Relaxed structures from a DFT study of the reaction WF6 → WF5* + F* (dissociative adsorption) on bare monoclinic HfO2(-111)

They can include metastable forms and reference structures, such as a clean host or a free molecule. Learned potentials proposed many of the starting structures, and made any amorphous part.

A slab (F6Hf36O72W), relaxed in r2SCAN+rVV10 with the first 36 atoms held:
115
Lattice="11.8704 0 0 -4.9449 11.0328 0 0 0 25" pbc="T T F"
O 7.925 3.174 6
O 2.319 6.852 6
O -3.286 10.529 6
O 10.59 0.415 6.448
O 4.985 4.093 6.448
O -0.62 7.771 6.448
O 4.385 0.5 6.553
O -1.22 4.177 6.553
O 5.045 7.855 6.553
O 8.164 0.628 6.949
Hf 9.442 2.306 6.904
O 2.559 4.306 6.949
Hf 3.837 5.984 6.904
O -3.046 7.983 6.949
Hf -1.768 9.662 6.904
O 1.771 1.988 7.136
O 8.036 5.665 7.136
O 2.431 9.343 7.136
Hf 3.791 2.556 7.16
Hf -1.815 6.234 7.16
Hf 4.451 9.911 7.16
Hf 6.25 0.095 7.445
Hf 0.579 0.316 7.425
Hf 0.645 3.773 7.445
Hf 6.844 3.994 7.425
Hf 6.91 7.45 7.445
Hf 1.239 7.671 7.425
O 5.826 2.099 7.943
O 0.221 5.776 7.943
O 6.486 9.454 7.943
O -0.571 2.208 8.154
O 5.695 5.886 8.154
O 0.089 9.564 8.154
O 8.513 3.061 8.492
O 2.908 6.738 8.492
O -2.697 10.416 8.492
O 3.725 2.865 9.123
O -1.874 6.562 9.135
O 4.396 10.248 9.132
O 6.631 0.167 9.505
O 1.022 3.86 9.49
O 7.3 7.53 9.504
O 0.228 0.259 9.731
O 6.497 3.943 9.728
O 0.888 7.624 9.732
Hf 5.498 2.023 10.045
Hf -0.129 5.7 10.034
Hf 6.143 9.383 10.036
O -1.395 4.11 10.223
O 4.886 7.783 10.212
O 4.227 0.425 10.273
Hf -0.279 2.243 10.268
Hf 5.986 5.912 10.276
Hf 0.359 9.594 10.31
Hf 8.528 3.517 10.52
O 4.028 5.36 10.523
Hf 2.94 7.189 10.456
O -1.586 9.023 10.546
Hf -2.677 10.884 10.496
O 9.657 1.671 10.564
Hf 8.379 0.112 10.745
Hf 2.762 3.765 10.721
Hf -2.84 7.423 10.753
O 1.763 1.83 11.039
O 2.45 9.18 11.029
O 8.035 5.5 11.063
O 7.235 1.916 11.27
O 1.613 5.604 11.269
O -3.986 9.274 11.294
O 4.521 2.99 11.582
O -1.069 6.593 11.649
O 5.181 10.249 11.643
O -0.26 2.737 12.268
O 5.991 6.329 12.301
O 0.377 9.87 12.364
O 3.216 7.233 12.577
O -2.352 10.909 12.636
O 8.764 3.527 12.668
O 2.418 3.69 12.803
O -3.179 7.337 12.843
O 3.068 10.995 12.827
Hf 2.189 9.013 13.153
Hf 1.376 1.798 13.336
Hf 1.996 5.671 13.335
O 5.55 1.373 13.396
Hf 7.674 5.403 13.361
Hf -3.596 9.329 13.35
Hf 7.564 1.936 13.453
O 0.24 0.094 13.602
Hf 4.445 3.207 13.561
Hf -1.127 6.896 13.624
Hf 5.143 10.571 13.618
O 6.457 3.719 13.744
O 0.924 7.478 13.732
O 0.087 5.149 13.802
Hf -1.213 3.454 13.861
Hf 5.098 7.11 13.9
O 6.381 8.806 13.86
Hf -0.636 10.891 13.867
O 9.574 1.55 14.129
O 3.86 5.289 14.203
O -1.71 8.943 14.242
O 3.228 1.722 14.275
O -2.328 5.35 14.31
O 3.943 8.99 14.266
O 0.322 2.614 14.762
O 6.612 6.252 14.786
O 1.253 9.987 14.814
F 7.103 1.252 15.415
F 4.708 0.336 15.929
W 1.592 10.54 16.521
F 3.421 10.792 16.735
F 2.256 8.816 16.804
F 0.319 9.758 17.605
F 6.381 0.883 17.751

A slab (F6Hf36O72W), relaxed in r2SCAN+rVV10 with the first 36 atoms held:
115
Lattice="11.8704 0 0 -4.9449 11.0328 0 0 0 25" pbc="T T F"
O 7.925 3.174 6
O 2.319 6.852 6
O -3.286 10.529 6
O 10.59 0.415 6.448
O 4.985 4.093 6.448
O -0.62 7.771 6.448
O 4.385 0.5 6.553
O -1.22 4.177 6.553
O 5.045 7.855 6.553
O 8.164 0.628 6.949
Hf 9.442 2.306 6.904
O 2.559 4.306 6.949
Hf 3.837 5.984 6.904
O -3.046 7.983 6.949
Hf -1.768 9.662 6.904
O 1.771 1.988 7.136
O 8.036 5.665 7.136
O 2.431 9.343 7.136
Hf 3.791 2.556 7.16
Hf -1.815 6.234 7.16
Hf 4.451 9.911 7.16
Hf 6.25 0.095 7.445
Hf 0.579 0.316 7.425
Hf 0.645 3.773 7.445
Hf 6.844 3.994 7.425
Hf 6.91 7.45 7.445
Hf 1.239 7.671 7.425
O 5.826 2.099 7.943
O 0.221 5.776 7.943
O 6.486 9.454 7.943
O -0.571 2.208 8.154
O 5.695 5.886 8.154
O 0.089 9.564 8.154
O 8.513 3.061 8.492
O 2.908 6.738 8.492
O -2.697 10.416 8.492
O 3.728 2.867 9.129
O -1.869 6.566 9.132
O 4.391 10.245 9.132
O 6.632 0.167 9.506
O 1.028 3.863 9.493
O 7.296 7.53 9.499
O 0.225 0.261 9.728
O 6.491 3.938 9.729
O 0.892 7.628 9.733
Hf 5.498 2.024 10.046
Hf -0.123 5.699 10.034
Hf 6.14 9.38 10.03
O -1.398 4.113 10.207
O 4.882 7.782 10.213
O 4.229 0.423 10.274
Hf -0.281 2.245 10.265
Hf 5.983 5.911 10.275
Hf 0.362 9.595 10.314
Hf 8.528 3.521 10.515
O 4.027 5.358 10.538
Hf 2.936 7.197 10.469
Hf -2.679 10.885 10.488
O 9.656 1.673 10.569
O -1.582 9.024 10.552
Hf 8.377 0.107 10.748
Hf 2.766 3.762 10.736
Hf -2.84 7.421 10.742
O 1.767 1.83 11.036
O 8.029 5.502 11.043
O 2.439 9.187 11.058
O 7.229 1.913 11.28
O 1.614 5.609 11.275
O -3.99 9.271 11.276
O 4.526 2.957 11.611
O -1.067 6.594 11.645
O 5.18 10.247 11.636
O -0.237 2.773 12.251
O 5.984 6.328 12.299
O 0.376 9.89 12.379
O 3.201 7.252 12.594
O -2.374 10.901 12.616
O 8.774 3.548 12.652
O 2.432 3.7 12.816
O -3.199 7.322 12.82
O 3.076 11.005 12.831
Hf 2.17 9.053 13.215
Hf 1.373 1.804 13.33
Hf 2.004 5.685 13.342
Hf -3.616 9.316 13.325
Hf 7.599 1.952 13.438
Hf 7.672 5.414 13.357
O 5.582 1.377 13.548
O 0.241 0.095 13.595
Hf 4.462 3.198 13.592
Hf -1.131 6.9 13.617
Hf 5.146 10.575 13.607
O 6.474 3.726 13.733
Hf -1.199 3.473 13.845
O 0.098 5.167 13.799
O 0.923 7.507 13.784
O 6.371 8.804 13.845
Hf -0.696 10.866 13.847
Hf 5.091 7.111 13.898
O 9.638 1.57 14.051
O 3.863 5.299 14.22
O -1.732 8.911 14.175
O 3.221 1.705 14.259
O -2.325 5.358 14.308
O 3.944 8.999 14.28
O 0.328 2.627 14.754
O 6.611 6.26 14.783
O 1.23 10.149 14.883
F 7.51 1.223 15.439
F -0.767 10.805 15.955
F 5.38 1.696 16.377
W 6.205 0.016 16.501
F 2.839 10.079 16.699
F 0.54 9.916 17.74
F 7.003 0.898 17.94

A slab (F6Hf36O72W), relaxed in r2SCAN+rVV10 with the first 36 atoms held:
115
Lattice="11.8704 0 0 -4.9449 11.0328 0 0 0 25" pbc="T T F"
O 7.925 3.174 6
O 2.319 6.852 6
O -3.286 10.529 6
O 10.59 0.415 6.448
O 4.985 4.093 6.448
O -0.62 7.771 6.448
O 4.385 0.5 6.553
O -1.22 4.177 6.553
O 5.045 7.855 6.553
O 8.164 0.628 6.949
Hf 9.442 2.306 6.904
O 2.559 4.306 6.949
Hf 3.837 5.984 6.904
O -3.046 7.983 6.949
Hf -1.768 9.662 6.904
O 1.771 1.988 7.136
O 8.036 5.665 7.136
O 2.431 9.343 7.136
Hf 3.791 2.556 7.16
Hf -1.815 6.234 7.16
Hf 4.451 9.911 7.16
Hf 6.25 0.095 7.445
Hf 0.579 0.316 7.425
Hf 0.645 3.773 7.445
Hf 6.844 3.994 7.425
Hf 6.91 7.45 7.445
Hf 1.239 7.671 7.425
O 5.826 2.099 7.943
O 0.221 5.776 7.943
O 6.486 9.454 7.943
O -0.571 2.208 8.154
O 5.695 5.886 8.154
O 0.089 9.564 8.154
O 8.513 3.061 8.492
O 2.908 6.738 8.492
O -2.697 10.416 8.492
O 3.726 2.899 9.135
O -1.858 6.574 9.115
O 4.393 10.261 9.135
O 6.641 0.181 9.497
O 1.034 3.855 9.502
O 7.297 7.532 9.494
O 0.23 0.273 9.73
O 6.498 3.948 9.739
O 0.884 7.617 9.736
Hf -0.097 5.688 10.04
Hf 6.136 9.388 10.027
Hf 5.486 2.032 10.052
O 4.215 0.435 10.194
O -1.4 4.1 10.199
O 4.884 7.784 10.203
Hf -0.284 2.249 10.269
Hf 5.957 5.933 10.289
Hf 0.394 9.601 10.277
Hf 8.529 3.482 10.48
O 4.041 5.358 10.548
Hf 2.916 7.213 10.494
Hf -2.667 10.905 10.496
O 9.647 1.669 10.579
O -1.555 9.03 10.574
Hf -2.816 7.463 10.683
Hf 8.35 0.088 10.771
Hf 2.774 3.775 10.774
O 8.049 5.503 11.02
O 2.442 9.201 11.043
O 1.753 1.843 11.067
O 7.219 1.915 11.303
O 1.636 5.597 11.294
O -3.993 9.276 11.264
O 4.523 2.925 11.638
O -1.139 6.512 11.6
O 5.183 10.249 11.644
O -0.267 2.76 12.283
O 0.43 10.11 12.259
O 6.037 6.361 12.356
O 3.334 7.256 12.563
O -2.385 10.894 12.592
O 8.705 3.565 12.651
O -3.176 7.35 12.785
O 8.032 0.014 12.875
O 2.399 3.675 12.885
Hf 7.827 5.463 13.119
O 0.837 7.516 13.234
Hf 1.398 1.757 13.328
Hf -3.603 9.332 13.318
Hf 2.05 5.738 13.445
Hf 2.078 9.13 13.367
Hf 7.648 1.961 13.504
Hf -1.09 6.939 13.548
Hf 5.163 10.571 13.606
O 0.243 0.067 13.653
O 5.674 1.47 13.677
Hf 4.365 3.146 13.651
Hf -0.527 10.822 13.834
Hf -1.136 3.482 13.896
O 6.517 3.927 13.93
O 0.144 5.216 13.939
Hf 4.908 7.151 13.886
O 6.387 8.709 13.87
O 4.084 5.178 14.006
O 9.617 1.563 14.135
O -2.297 5.372 14.188
O -1.727 8.927 14.178
O 3.212 1.594 14.308
O 3.976 9.068 14.282
O 0.355 2.606 14.774
O 0.969 9.928 14.763
O 6.7 6.09 14.939
F 2.684 6.941 15.004
F 7.496 2.594 15.571
F 4.971 3.222 15.731
W 6.504 4.461 15.857
F 8.25 4.798 16.341
F 5.166 5.495 16.64
F 6.506 3.775 17.586

A slab (F6Hf36O72W), relaxed in r2SCAN+rVV10 with the first 36 atoms held:
115
Lattice="11.8704 0 0 -4.9449 11.0328 0 0 0 25" pbc="T T F"
O 7.925 3.174 6
O 2.319 6.852 6
O -3.286 10.529 6
O 10.59 0.415 6.448
O 4.985 4.093 6.448
O -0.62 7.771 6.448
O 4.385 0.5 6.553
O -1.22 4.177 6.553
O 5.045 7.855 6.553
O 8.164 0.628 6.949
Hf 9.442 2.306 6.904
O 2.559 4.306 6.949
Hf 3.837 5.984 6.904
O -3.046 7.983 6.949
Hf -1.768 9.662 6.904
O 1.771 1.988 7.136
O 8.036 5.665 7.136
O 2.431 9.343 7.136
Hf 3.791 2.556 7.16
Hf -1.815 6.234 7.16
Hf 4.451 9.911 7.16
Hf 6.25 0.095 7.445
Hf 0.579 0.316 7.425
Hf 0.645 3.773 7.445
Hf 6.844 3.994 7.425
Hf 6.91 7.45 7.445
Hf 1.239 7.671 7.425
O 5.826 2.099 7.943
O 0.221 5.776 7.943
O 6.486 9.454 7.943
O -0.571 2.208 8.154
O 5.695 5.886 8.154
O 0.089 9.564 8.154
O 8.513 3.061 8.492
O 2.908 6.738 8.492
O -2.697 10.416 8.492
O 3.732 2.874 9.131
O -1.864 6.594 9.121
O 4.399 10.255 9.128
O 6.633 0.178 9.508
O 1.034 3.861 9.492
O 7.298 7.539 9.495
O 0.224 0.266 9.728
O 6.49 3.938 9.73
O 0.883 7.635 9.742
Hf 5.489 2.032 10.032
Hf -0.119 5.712 10.045
Hf 6.144 9.375 10.028
O -1.394 4.107 10.16
O 4.875 7.783 10.187
O 4.225 0.423 10.255
Hf -0.281 2.253 10.262
Hf 5.987 5.922 10.271
Hf 0.364 9.611 10.347
Hf 8.545 3.545 10.497
Hf 2.932 7.176 10.467
Hf -2.681 10.902 10.492
O 9.652 1.674 10.576
O 4.047 5.345 10.551
O -1.561 9.04 10.623
Hf 8.388 0.103 10.727
Hf 2.758 3.77 10.745
Hf -2.83 7.423 10.741
O 1.754 1.848 11.03
O 8.029 5.511 11.024
O 2.453 9.181 11.02
O 7.226 1.916 11.277
O 1.63 5.604 11.262
O -3.984 9.289 11.267
O 4.521 2.899 11.636
O -1.144 6.511 11.626
O 5.175 10.235 11.639
O -0.266 2.776 12.262
O 6.028 6.411 12.275
O 0.476 10.067 12.435
O 8.831 3.562 12.609
O 3.269 7.251 12.597
O -2.407 10.979 12.633
O 2.406 3.728 12.813
O -3.201 7.348 12.824
O 3.087 11.007 12.823
Hf 2.208 9.022 13.132
O 0.838 7.513 13.244
Hf 1.366 1.835 13.32
Hf 7.605 1.984 13.331
Hf 7.702 5.447 13.331
Hf -3.616 9.357 13.307
Hf 2.004 5.703 13.383
O 0.207 0.133 13.582
Hf 4.486 3.263 13.596
O 6.505 3.764 13.619
Hf -1.146 6.941 13.623
Hf 5.138 10.59 13.611
O 0.105 5.181 13.835
O 5.723 1.403 13.893
Hf -1.2 3.52 13.863
Hf 5.12 7.127 13.886
O 6.378 8.837 13.876
Hf -0.716 10.955 13.905
O 3.979 5.24 14.123
O -1.731 8.967 14.082
O 9.468 1.59 14.207
O 3.237 1.775 14.24
O -2.334 5.355 14.306
O 3.956 9.025 14.279
O 0.3 2.62 14.761
O 6.633 6.258 14.77
O 1.382 9.209 15.193
F 2.173 6.741 15.387
F -0.356 7.297 15.755
F -0.677 10.771 15.815
W 1.233 8.078 16.536
F 2.857 8.474 17.278
F 1.145 6.568 17.645
F 0.269 9.072 17.698

A slab (F6Hf36O72W), relaxed in r2SCAN+rVV10 with the first 36 atoms held:
115
Lattice="11.8704 0 0 -4.9449 11.0328 0 0 0 25" pbc="T T F"
O 7.925 3.174 6
O 2.319 6.852 6
O -3.286 10.529 6
O 10.59 0.415 6.448
O 4.985 4.093 6.448
O -0.62 7.771 6.448
O 4.385 0.5 6.553
O -1.22 4.177 6.553
O 5.045 7.855 6.553
O 8.164 0.628 6.949
Hf 9.442 2.306 6.904
O 2.559 4.306 6.949
Hf 3.837 5.984 6.904
O -3.046 7.983 6.949
Hf -1.768 9.662 6.904
O 1.771 1.988 7.136
O 8.036 5.665 7.136
O 2.431 9.343 7.136
Hf 3.791 2.556 7.16
Hf -1.815 6.234 7.16
Hf 4.451 9.911 7.16
Hf 6.25 0.095 7.445
Hf 0.579 0.316 7.425
Hf 0.645 3.773 7.445
Hf 6.844 3.994 7.425
Hf 6.91 7.45 7.445
Hf 1.239 7.671 7.425
O 5.826 2.099 7.943
O 0.221 5.776 7.943
O 6.486 9.454 7.943
O -0.571 2.208 8.154
O 5.695 5.886 8.154
O 0.089 9.564 8.154
O 8.513 3.061 8.492
O 2.908 6.738 8.492
O -2.697 10.416 8.492
O 3.729 2.885 9.13
O -1.874 6.542 9.125
O 4.379 10.207 9.133
O 6.63 0.176 9.497
O 1.026 3.857 9.495
O 7.287 7.517 9.507
O 0.219 0.262 9.728
O 6.498 3.956 9.738
O 0.888 7.612 9.719
Hf -0.117 5.69 10.024
Hf 6.144 9.385 10.029
Hf 5.489 2.034 10.064
O 4.224 0.437 10.249
O -1.387 4.103 10.25
Hf -0.284 2.243 10.29
Hf 5.972 5.914 10.346
O 4.906 7.766 10.317
Hf 0.379 9.589 10.261
O 9.639 1.655 10.525
Hf 8.532 3.477 10.474
Hf 2.927 7.214 10.492
O -1.584 9.031 10.506
Hf -2.678 10.899 10.495
O 4.034 5.368 10.57
Hf 8.352 0.087 10.75
Hf 2.778 3.745 10.744
Hf -2.82 7.461 10.704
O 1.748 1.836 11.035
O 8.07 5.486 11.044
O 2.419 9.19 11.031
O 7.229 1.925 11.284
O 1.626 5.594 11.271
O -3.993 9.274 11.262
O 4.529 2.977 11.623
O -1.045 6.633 11.607
O 5.178 10.261 11.625
O -0.315 2.646 12.319
O 0.315 9.898 12.28
O 6.058 6.183 12.494
O 8.751 3.53 12.623
O 3.187 7.257 12.627
O -2.418 10.893 12.598
O 2.377 3.61 12.83
O -3.2 7.327 12.777
O 3.022 11.017 12.812
Hf 7.875 5.36 13.171
Hf 1.986 5.634 13.321
Hf 2.019 9.145 13.342
Hf -3.614 9.31 13.324
Hf 1.344 1.736 13.359
O 5.594 1.433 13.485
Hf 7.629 1.914 13.489
Hf -1.069 6.964 13.569
Hf 5.142 10.533 13.591
O 0.229 0.019 13.71
Hf 4.354 3.161 13.655
O 0.928 7.433 13.746
O 0.108 5.099 13.797
O 6.365 8.662 13.799
Hf -0.563 10.839 13.826
Hf -1.214 3.449 13.949
O 6.525 3.785 13.922
Hf 4.871 7.208 13.906
O 9.597 1.435 14.062
O 3.854 5.226 14.094
O -2.229 5.46 14.167
O -1.759 8.922 14.202
O 3.203 1.621 14.327
O 3.889 9.067 14.262
O 0.971 10.029 14.748
O 0.309 2.578 14.805
F 8.733 3.505 15.221
O 7.249 5.587 15.35
F 7.046 1.98 15.599
F 4.999 3.301 15.745
F 4.987 7.006 15.796
W 6.842 4 15.965
F 5.847 4.774 17.299
F 7.9 3.585 17.415

A slab (F6Hf36O72W), relaxed in r2SCAN+rVV10 with the first 36 atoms held:
115
Lattice="11.8704 0 0 -4.9449 11.0328 0 0 0 25" pbc="T T F"
O 7.924 3.174 6
O 2.319 6.852 6
O -3.286 10.529 6
O 10.59 0.416 6.448
O 4.985 4.093 6.448
O -0.62 7.771 6.448
O 4.385 0.5 6.553
O -1.22 4.177 6.553
O 5.045 7.855 6.553
O 8.164 0.628 6.949
Hf 9.442 2.306 6.904
O 2.559 4.306 6.949
Hf 3.837 5.984 6.904
O -3.046 7.983 6.949
Hf -1.768 9.662 6.904
O 1.771 1.988 7.136
O 8.036 5.665 7.136
O 2.431 9.343 7.136
Hf 3.79 2.556 7.16
Hf -1.815 6.234 7.16
Hf 4.451 9.911 7.16
Hf 6.25 0.095 7.445
Hf 0.579 0.316 7.425
Hf 0.645 3.773 7.445
Hf 6.844 3.994 7.425
Hf 6.91 7.45 7.445
Hf 1.239 7.671 7.425
O 5.826 2.098 7.943
O 0.221 5.776 7.943
O 6.486 9.454 7.943
O -0.571 2.208 8.154
O 5.695 5.886 8.154
O 0.09 9.564 8.154
O 8.513 3.06 8.492
O 2.908 6.738 8.492
O -2.697 10.416 8.492
O 3.728 2.872 9.135
O -1.858 6.595 9.117
O 4.398 10.26 9.133
O 6.635 0.183 9.507
O 1.042 3.862 9.494
O 7.291 7.543 9.497
O 0.229 0.27 9.734
O 6.488 3.935 9.738
O 0.879 7.631 9.742
Hf 5.489 2.031 10.029
Hf -0.107 5.705 10.039
Hf 6.131 9.382 10.046
O -1.393 4.11 10.144
O 4.877 7.779 10.197
O 4.218 0.424 10.251
Hf -0.276 2.257 10.264
Hf 5.982 5.924 10.291
Hf 0.355 9.62 10.314
Hf 8.547 3.546 10.487
O 4.039 5.338 10.535
Hf 2.933 7.166 10.466
Hf -2.685 10.898 10.502
O 9.661 1.679 10.585
O -1.565 9.038 10.61
Hf 8.408 0.101 10.749
Hf -2.842 7.432 10.716
Hf 2.756 3.775 10.764
O 1.762 1.845 11.049
O 8.035 5.517 11
O 2.435 9.189 10.997
O 7.234 1.905 11.283
O 1.615 5.605 11.29
O -3.989 9.29 11.272
O 4.521 2.894 11.635
O -1.143 6.51 11.614
O 5.17 10.231 11.663
O -0.238 2.825 12.252
O 6.011 6.345 12.312
O 0.453 10.055 12.417
O 3.252 7.245 12.549
O 8.829 3.582 12.588
O -2.406 10.949 12.651
O 2.424 3.743 12.84
O -3.214 7.341 12.791
O 3.107 10.994 12.865
Hf 2.15 9.008 13.06
Hf 1.389 1.849 13.318
Hf 7.616 1.986 13.326
Hf 7.726 5.417 13.289
O 0.799 7.56 13.339
Hf -3.632 9.33 13.32
Hf 2.044 5.747 13.438
O 0.207 0.148 13.554
Hf 4.504 3.23 13.596
O 6.521 3.742 13.633
Hf -1.158 6.931 13.567
Hf 5.182 10.64 13.687
O 5.724 1.385 13.868
Hf -1.181 3.53 13.858
O 0.138 5.23 13.906
O 6.36 8.835 13.894
Hf -0.709 10.939 13.924
Hf 5.156 7.02 14.015
O 9.514 1.66 14.15
O 4.029 5.189 14.133
O -1.743 8.911 14.115
O 3.923 8.922 14.222
O 3.244 1.75 14.255
O -2.31 5.356 14.284
O 0.319 2.629 14.753
O 6.733 6.218 14.784
F 2.587 7.077 15.122
O 1.8 9.609 15.204
F 4.638 10.433 15.815
F -0.605 10.69 15.81
W 3.193 9.008 16.085
F 4.738 7.801 16.209
F 2.441 7.902 17.345
F 3.082 10.203 17.477
